PBEsol gives cubic ordered Hf0.75Ti0.25RhSb (P-43m, No. 215) a formation energy of -0.92 eV per atom.

PET-OMat-S (machine-learned potential) predicts that tetragonal GeNiRh2 (P4/mmm, No. 123) (remark: without LO-TO splitting) has a highest zone-center phonon of 253 cm⁻¹.

r2SCAN+D3(BJ) predicts that monoclinic AlISe (C2/m, No. 12) (remark: without LO-TO splitting) has a highest zone-center phonon of 435 cm⁻¹.

PBEsol gives Cd3Pb2STe4 (R3m) an electron effective mass of 0.48 electron masses.

rVV10 gives trigonal Ge6SSeTe4 (P3m1, No. 156) a hole mass (harmonic mean over directions) of 0.313 m_e, a shear modulus (Hill average) of 18.86 GPa, a Young's modulus (Hill average) of 47.96 GPa, an elastic constant C11 of 83.98 GPa and an elastic constant C12 of 24.69 GPa.

HSE06 gives trigonal ordered CdSn2Se2.5Te0.5 (P3m1, No. 156) (remark: doubtful) a calculated band gap of 0.29 eV.

MACE-MPA-0+D3(BJ) (machine-learned potential) gives NaFeO6Cl (P312) (remark: doubtful: it relaxed to a cell whose proportions differ from the given one's by over 8%; without LO-TO splitting) a highest zone-center phonon of 657 cm⁻¹.

r2SCAN gives cubic F6PdTl2 (Fm-3m, No. 225) (remark: doubtful: two programs disagree under PBEsol) a static dielectric constant of 12.6.

PET-OMat-S (machine-learned potential) predicts that tetragonal AgPdY2 (P4/mmm, No. 123) has a volume of 22.9 Å³ per atom.

GAM gives rhombohedral CaO6SeZn2 (R3, No. 146) (remark: doubtful: it includes the strain energy of another functional's geometry) a formation energy of -1.16 eV per atom.

B3PW91 predicts that monoclinic ordered Sn0.125Si0.875 (Cm, No. 8) (ε_biax = +0.8% in the (001) plane) has a calculated smallest direct gap of 1.583 eV.

PBEsol predicts that tetragonal CaCo2GeSi (I4mm, No. 107) has a formation energy of -0.60 eV per atom.

PET-OMAD-S (machine-learned potential) predicts that VTa2NbC4 (Pmmm) has a bulk modulus of 294 GPa.

r2SCAN+D3(BJ) gives monoclinic BiIn2SbTe6 (Pm, No. 6) (ε_biax = -3% in the (001) plane) (remark: without LO-TO splitting) a highest zone-center phonon of 173 cm⁻¹.

SevenNet-l3i5 (machine-learned potential) gives cubic AlCaF6 (Fm-3m, No. 225) a formation energy of -3.25 eV per atom.

HSE06 predicts that monoclinic MgPb2S4Sn (P2/m, No. 10) ([100] axis strained by +2.4%, remaining dimensions unchanged) has a calculated smallest direct gap of 0.315 eV.